First-principles data

NiCu2Al in I-4m2, (100) surface, 9.1 Å film; HSE; electronic DOS in a window of about ±0.2 eV centered on the Fermi energy 0.334 states/eV per atom
MnAl (manganese aluminum) in Pm3̄m, No. 221, (110)-oriented surface, 6.2 Å film; r²SCAN+rVV10; electronic DOS in a window of about ±0.2 eV centered on the Fermi energy 0.584 states/eV per atom; near-EF spin polarization -50.48 %; largest atomic spin magnetic moment 3.835 μ_B